Calculations on KLi2AsBr6 in R-3 with r²SCAN+rVV10 yield a distance to the next valence band of 0.40 eV.
Calculations on monoclinic ZrK2Se2S in C2/c, monoclinic with r²SCAN+rVV10 shifted to the HSE06 gap yield a refractive index at long wavelengths of 2.20, an electronic permittivity of 4.84, a refractive index at 589 nm of 2.44, a birefringence at long wavelengths of 0.204, a birefringence at 589 nm of 0.493 and an onset of direct absorption at 1 per μm of 2.46 eV.
With r2SCAN, we obtain for orthorhombic Al2ZnAu6 in Fmmm, orthorhombic a mean Bader charge (Au) of -0.77 e, a mean Bader charge (Zn) of 0.64 e and a mean Bader charge (Al) of 2.00 e.
With r²SCAN+U, we obtain for Sr6ScCr(BO3)6 in R-3 an electron effective mass of 8.00 m_e.
With r2SCAN, we obtain for filled skutterudite Fe4LaAs12 a site moments (La) of -0.07 μB and a site moments (Fe) of 0.37 μB.
With r²SCAN+rVV10 shifted to the HSE06 gap, we obtain for cubic YbKFr2Cl6 in Fm-3m, cubic an onset of direct absorption at 10 per μm of 5.46 eV, a direct absorption at 589 nm of 0.00 per μm and an efficiency of an ideal solar cell 0.5 μm thick by direct absorption of 0.1 %.
Calculations on orthorhombic Zr2B in Cmcm, orthorhombic with r2SCAN yield a bulk modulus of 122 GPa.
Calculations on Tm2FeC4 in Ibam with r2SCAN yield a states at the Fermi level of 0.020 per eV per atom.
Calculations on FeV(PO4)2F2 in P-1 with r²SCAN+U yield a gap slope with pressure of 2.0 meV/GPa, a theoretical gap slope with log volume of -0.11 eV, a theoretical least direct gap slope with log volume of -1.34 eV, a log moment slope with log volume of 0.01 and a hydrostatic bulk modulus of 54.3 GPa.
Calculations on orthorhombic UGa2BaCl8 in Pmmm, orthorhombic with r²SCAN+rVV10 yield a formation energy of -1.89 eV/atom.
Calculations on hexagonal Al3Cu2NiHf3 in P-62m, hexagonal with r2SCAN yield a states at the Fermi level per eV per atom of its element (Hf 5d) of 0.68, a states at the Fermi level per eV per atom of its element (Ni 3d) of 0.21, a states at the Fermi level per eV per atom of its element (Cu 3d) of 0.15 and a states at the Fermi level per eV per atom of its element (Al 3p) of 0.22.
With r2SCAN, we obtain for tetragonal Dy4Na5Si4O16F in I-4, tetragonal a bulk over shear modulus of 2.14, a longitudinal sound speed of 6.03 km/s, a transverse sound speed of 3.23 km/s, a mean sound speed of 3.61 km/s, a Debye temperature of 470 K and a minimum lattice thermal conductivity of 1.3 W/(m K).